Simulation summary

With PBEsol on rescaled r2SCAN geometries, we obtain for (100) cleavage of CdSe in F-43m (split across an interplanar gap of 1.53 Å, exposing selenium on one face and cadmium on the opposite face) (remark: not checked against measurements; may be of another magnetic state) a peak traction (in rigid separation, estimated at r2SCAN's peak opening) of 15.5 GPa. Calculations on (10-10) cleavage of SiO2 in P3_121 (α-quartz, cut through a 0.61 Å interplanar gap, terminations Si and O) with r2SCAN (remark: not checked against measurements) yield a peak traction (in rigid separation) of 58.0 GPa and an opening at the peak traction of 0.72 Å.